Q: What does r²SCAN give for Cu₃ZnGa₂Si₅AsP₁₂ (I4̄)?
A: The ε∞ (r2SCAN) is 12.23.

Task: estimate the r²SCAN result for BaHfW₂O₆ (Amm2).
Answer: volume per atom 14.6 A^3/atom

Task: estimate the r2SCAN+rVV10 result for Tc3As7 (Im-3m).
Answer: volume per atom 16.7 A^3/atom

Task: estimate the r²SCAN result for the (131) surface of HfMnB4 (Cmmm).
Answer: hydrogen adsorption energy calculated with the r²SCAN functional -1.06 eV, nitrogen adsorption energy calculated with the r²SCAN functional -1.51 eV and E_ads(H) − E_ads(N) (r2SCAN) 0.45 eV